Co2PdPt [P-1, #2]
functional: DFT-r2SCAN
electronic DOS in a window of about ±0.4 eV centered on the Fermi energy: 0.799 states/eV per atom
near-EF spin polarization: -70.10 %
maximum atom-resolved spin moment: 2.144 μ_B

enargite-type Cu3SbS4, Cu-site Fe (site 1 of 2), 1 of 12 replaced
functional: DFT-PBEsol
electronic DOS in a window of about ±0.4 eV centered on the Fermi energy: 0.434 states/eV per atom
near-EF spin polarization: 2.63 %
total magnetization of the cell: 1.329 μ_B
maximum atom-resolved spin moment: 1.339 μ_B

Co5PdNi6 [Cmmm], neutral Co vacancy (site 2 of 3), 36-atom cell
functional: DFT-HSE06
electronic DOS in a window of about ±0.4 eV centered on the Fermi energy: 0.307 states/eV per atom
near-EF spin polarization: -36.50 %
total magnetization of the cell: 42.67 μ_B
maximum atom-resolved spin moment: 2.252 μ_B

RuCo2NiAl4 [C2, #5], Ru-site Ir, 1 of 4 replaced
functional: DFT-r2SCAN
remark: doubtful: the cells may be in different spin or electronic states, so their differences needn't come from the stated change
electronic DOS in a window of about ±0.4 eV centered on the Fermi energy: 0.291 states/eV per atom
near-EF spin polarization: 25.93 %
total magnetization of the cell: 3.307 μ_B